First-principles data

Calculations on a tetragonal zirconia(100) slab (16.3 Å thick) with PBE yield a surface energy of 1.09 J/m². In the lab, ZrO2 (tetragonal, P42/nmc) shows a mean surface energy of 0.9 J/m² (nanostructure, surface enthalpy, nanocrystalline samples, area from XRD crystallite size, oxide melt solution calorimetry).